Computed values

DFT-r2SCAN predicts that Hg₃BeS₄(114) surface [I4̄2m] has an E_surf of 0.4 J m-2.
DFT-PBEsol gives Hf₃Si₂(111) surface [P4/mbm] a work function Φ of 4.2 eV.